{"formula": "H₁₆Mg₇Ti", "sg": "Fm3̄m, no. 225", "case": "neutral Ti self-interstitial, periodic cell with 24 atoms", "xc": "r2SCAN meta-GGA", "remark": "doubtful", "spin polarisation near the Fermi level [%]": 16.10}
{"formula": "Al₂NiO₄", "sg": "I4₁/amd, no. 141", "xc": "SCAN+rVV10", "spin polarisation near the Fermi level [%]": -100, "largest spin moment on one atom [μB]": 1.656}
{"formula": "Fe₆Ga", "sg": "R3̄m, no. 166", "case": "(0001) facet, t_film = 17.1 Å", "xc": "GGA-PBEsol", "remark": "doubtful", "spin polarisation near the Fermi level [%]": -9.46}
{"formula": "Ba₂CuO₆Te", "sg": "I4/mmm, no. 139", "case": "Te-site Nb, 1/4 substitution", "xc": "GGA-PBEsol", "remark": "doubtful: two programs disagree under PBEsol", "spin polarisation near the Fermi level [%]": -30.97}
{"formula": "CuHf₆Te₂", "case": "(101̄0) thin film, thickness t ≈ 13 Å (ordered-cell indices), Ti substitution at the outermost Hf sites", "xc": "HSE06 hybrid DFT", "spin polarisation near the Fermi level [%]": 24.78, "largest spin moment on one atom [μB]": 1.369}
{"formula": "CoCuNiTi", "sg": "P4mm, no. 99", "case": "(1 1 0) facet, t_film = 4.2 Å", "xc": "GGA-PBEsol", "remark": "doubtful", "spin polarisation near the Fermi level [%]": -22.10, "largest spin moment on one atom [μB]": 0.279}
{"formula": "AlFe₂Ti", "sg": "P4/mmm, no. 123", "case": "Al-site Cd, doped with 12.5% cadmium", "xc": "GGA-PBEsol", "remark": "doubtful: the average over energy may be far from the value at the Fermi level itself, and can even change the other way", "spin polarisation near the Fermi level [%]": -42.56}
{"formula": "Co₃Fe₅", "sg": "I4/mmm, no. 139", "case": "(1 0 0) facet, t_film = 4.0 Å", "xc": "r2SCAN meta-GGA", "remark": "doubtful", "spin polarisation near the Fermi level [%]": -47.15}